First-principles data

With transition-state theory on optB88-vdW//r2SCAN+rVV10 (no better than guessing on published processes), we obtain for the initial uptake of HfCl4 after the inhibitor 1,2,4-triazole (100 Pa; a layer with a one-molecule gap in each cell wherever it stays) on clean W(110) vs. a-Si3N4 bearing 4.3 NH2/nm² and 4.3 NH/nm² (p_precursor = 10 Pa) (remark: r2SCAN+rVV10 missed its lab check on sticking probabilities; first steps on ideal surfaces, not a film's selectivity; one patch of a glass that a learned potential made; the limits are for a further step that takes 1 s or no time; the slab has a lower form; this approach missed its lab check on selectivity; uptake on Si3N4 may be too high; uptake on W(110) may be too high) a lower limit of log10 of the uptake rate on W(110) over that on Si3N4 (350 °C) of 0.0 and a upper limit of log10 of the uptake rate on W(110) over that on Si3N4 (350 °C) of 6.7.